SiO₂(101) (α-cristobalite, 4.9 single SiOH/nm²), reaction Ru(PhEt)(Et-chd) → Ru(PhEt)* + Et-chd (with further changes of bonds; Ru(PhEt)(Et-chd) = (1-ethyl-1,4-cyclohexadiene)(ethylbenzene)ruthenium), slab cell with a surface area of 1.63 nm² | r²SCAN+rVV10 (remark: not checked against measurements) | net reaction energy with reactants and products at infinite separation and the surface annealed 0.46 eV
Si(110), with one H on each top Si atom, reaction Si-H* + Ru(dmbd)(CO)3 → Si-Ru(CO)3(dmbd·H)* (Ru(dmbd)(CO)3 = tricarbonyl(2,3-dimethylbutadiene)ruthenium), 1.25 nm² cell, gas at 10 Pa | transition-state theory on rev-vdW-DF2//r²SCAN+rVV10 (remark: this method missed its lab check on sticking probabilities; with estimated vibrations) | log10 of the forward rate constant from the adsorbed state (s⁻¹) at 250 °C -0.3
a-Al₂O₃ with an OH site density of 7.2 sites/nm², diethylzinc adsorbed on a full inhibitor layer of aniline (bound by aniline + OH* → C6H6N* + H2O; 4.5 per nm²), slab cell with a surface area of 1.11 nm² | transition-state theory on optB88-vdW//r²SCAN+rVV10 (remark: not checked against measurements; one patch of a glass that a learned potential made; the slab has a lower form; with estimated vibrations) | decadic logarithm of the molecular desorption rate constant in s⁻¹ at 150 °C 11.3 | decadic logarithm of the molecular desorption rate constant in s⁻¹ at 250 °C 12.4 | decadic logarithm of the molecular desorption rate constant in s⁻¹ at 350 °C 13.1
bare TaN(100) (cubic, distorted), reaction [C2H3O2]* + Ta(NMe2)5 → NMe2* + [C2H3O2]Ta(NMe2)4* (Ta(NMe2)5 = pentakis(dimethylamido)tantalum) at a full inhibitor layer of acetic acid (bound by AcOH → C2H3O2* + ½ H2; 5.2 per nm²), less one molecule per cell,, 1.54 nm² periodic slab, gas held at 10 Pa | transition-state theory on rev-vdW-DF2//r²SCAN+rVV10 (remark: not checked against measurements; from a constrained structure, not a true saddle; its electronic state is in doubt; other bonds change too; the ideal slab's distortion is peculiar to this cell; with estimated vibrations) | log10 of the net rate per site in s⁻¹ at 150 °C, for this reaction in the absence of competing ones -33.6 | log10 of the net rate per site in s⁻¹ at 250 °C, for this reaction in the absence of competing ones -28.3 | log10 of the net rate per site in s⁻¹ at 350 °C, for this reaction in the absence of competing ones -24.6